Pb$_4$S$_2$SeTe [Pm, #6], under biaxial strain of +1.5% in the (100) plane by rev-vdW-DF2 (remark: doubtful) => largest S–ligand distance in the first coordination shell 3.240 angstrom
IrPdGe [P4/nmm, #129] by DFT (PBE) => DOS within ~0.2 eV of E$_F$ 0.699 states/eV per atom, Drude plasma energy ħω_p averaged over directions 4.409 eV, basal-plane Drude plasma energy ħω_p 4.683 eV, free-carrier plasma energy in the c direction 3.802 eV, direction-averaged ρλ 10.89 10⁻¹⁶ Ω m², resistivity–mean free path product in the basal plane 10.06 10⁻¹⁶ Ω m²